{"formula": "Sn2Zr", "sg": "P6222", "xc": "r2SCAN", "position of the reflectivity dip [nm]": 580, "dip reflectance [%]": 53}
{"formula": "Al5Ru6Hf", "sg": "Immm", "xc": "r2SCAN", "V/N [Å3/atom]": 13.9}
{"formula": "C20H16Br2Fe2", "sg": "P21/c", "xc": "r2SCAN+rVV10", "V/N [Å3/atom]": 10.3}
{"formula": "Nb2C", "sg": "Pnnm", "xc": "r2SCAN", "electric field gradient Vzz at Nb [×10²¹ V/m²]": -7.94, "(Vxx − Vyy)/Vzz at the Nb site": 0.69, "magnitude of e²qQ/h at the Nb site [MHz]": 61.4, "highest-frequency Nb NQR line [MHz]": 9.83, "electric field gradient Vzz at C [×10²¹ V/m²]": -0.69, "(Vxx − Vyy)/Vzz at the C site": 0.55}